vdW-DF2 predicts that ClF$_{3}$/θ-TaN(0001), bare Ta termination (coverage 1.12 per nm², reacted: split into Cl (on Ta) and 3 × F (on Ta), 3 Cl-F bonds opened) (remark: the surface is metastable, as it has a lower form) has a d$_{min}$(Cl_ads-Ta_surf) of 2.59 Å.
rev-vdW-DF2 gives Ta(110) with adsorbed SiCl$_{4}$ and no other surface species or termination layer (molecularly adsorbed at 0.81 per nm²) (remark: at best metastable, as a reacted form is lower in r2SCAN+rVV10) a d$_{min}$(Cl_ads-Ta_surf) of 2.95 Å.